Simulation summary

Crystal & Symmetry & System & Method & Remark & Lowest zone-centre optic mode frequency (negative when imaginary) [cm⁻¹] \\
\hline
ordered LiCd$_{0.5}$Mg$_{0.5}$ & F$\bar{4}$3m & - & PBEsol & - & 161.1 \\
In2Al3As4Sb & Imm2 & - & PET-OMat-S (machine-learned potential) & - & 41.22 \\
GaBPAs & R3m & - & BEEF-vdW & - & 97.02 \\
Sc$_{3}$Hf$_{2}$TaRu$_{6}$ & Cmmm & - & SevenNet-l3i5 (machine-learned potential) & - & 76.11 \\
Ba2SrGaO & P4/mmm & - & MACE-MPA-0 (machine-learned potential) & - & 38.19 \\
BaMn$_{2}$In$_{2}$ & I4/mmm & - & PBEsol & - & 11.44 \\
CdV$_{2}$O$_{4}$ & Cmcm & - & PBEsol & not the ground state & 85.78 \\
CBrN & P4/nmm & at 1 GPa & PET-OMAD-S+D3(BJ) (machine-learned potential) & - & 76.11 \\
Zr$_{2}$Pd$_{2}$Sn & P4/mbm & - & PBEsol & - & 70.31 \\
BeCd$_{3}$S$_{2}$Te$_{2}$ & R3m & - & SG4 & - & 20.08 \\
GaSeTe & P1 & - & PBEsol & - & 45.48 \\
Zn2GeO4 & R-3 & -1% uniaxial strain along [0001] & PBEsol & - & 61.89 \\
SrZnF4 & Cmcm & - & PET-MAD-S 1.6 (machine-learned potential) & - & -125.7 \\
Fe$_{4}$IrCoSi$_{2}$ & P$\bar{4}$m2 & - & PET-OMat-S (machine-learned potential) & - & 124.3 \\
C$_{5}$H$_{4}$N$_{2}$O$_{2}$ & P2$_{1}$/m & at 2 GPa & rVV10 & - & 54.38 \\
Sr$_{3}$Cd$_{2}$P$_{4}$ & C2/m & - & r2SCAN & - & 79.14 \\